InGaSbP (Cm)
functional: PET-OMat-S+D3(BJ) (machine-learned potential)
ΔHf: -0.14 eV/atom

ordered Na0.5Li0.5ScTe2 (P4/mmm)
functional: SCAN
remark: doubtful: the average over energy may be far from the value at the Fermi level itself, and can even change the other way
density of states within about 0.4 eV of the Fermi energy: 0.145 states/eV per atom

ordered Ba0.5Sr0.5Hf0.75Zr0.25O3 (P-1)
functional: MACE-MPA-0+D3(BJ) (machine-learned potential)
Hill-averaged shear modulus GH: 89.01 GPa
Young's modulus E in the Hill approximation: 224.8 GPa
max. Γ phonon freq. (computed cell): 782.3 cm-1
E_mix (ref. BaSrHf2O6 and BaSrZr2O6, both Cmcm): 0.883 meV atom⁻¹
ν (Hill average): 0.263
longitudinal wave speed cL in a polycrystal: 6.129 km s⁻¹

ordered W0.5Mo0.5S1.75Se0.25 (Pm), 2D slab, 2 monolayers
functional: PBE+D3(BJ)
remark: doubtful
E_vac − E_VBM: 5.01 eV